DFT results

We ran hybrid DFT (HSE06) on Nb_W–V_Se complex in free-standing monolayer 2H-WSe2 (remark: such sites, shapes and spins missed their lab check) and found that its total magnetic moment (spin only) in charge state +1 is 0.0 μ_B, its dNN(Nb–Se), q = +1 is 2.54 Å, its Bader net charge on niobium in charge state +1 is 1.37 e, its total magnetic moment (spin only) in charge state 0 is 1 μ_B, its dNN(Nb–Se), q = 0 is 2.54 Å and its Bader net charge on niobium in charge state 0 is 1.38 e.
We ran r2SCAN ΔSCF on r2SCAN+rVV10 geometries on a C atom (in C5H5N; bonded to H, N and C, and to Si of the surface) of reacted pyridine (inserted into a surface Si-Si bond) on Si(100)-(2×1), with one F on each dimer atom (coverage 0.85 per nm²) (remark: other products may be lower) and found that its C 1s core ionization energy (relative to the vacuum level of the surface with no adsorbate, calibrated using one experimental peak) is 291.25 eV.